Calculated properties

non-crystalline Hf0.57Al0.36Zr0.07O1.82 by r2SCAN+rVV10 (remark: a learned potential made the glass) -> electronic dielectric constant 3.89, static dielectric constant 17.4